{"formula": "fluorite-type PtSn2", "case": "Cd incorporated on the Pt sublattice, 1/8 substitution", "xc": "DFT-PBEsol", "remark": "doubtful", "ΔE_sub [eV]": 2.17}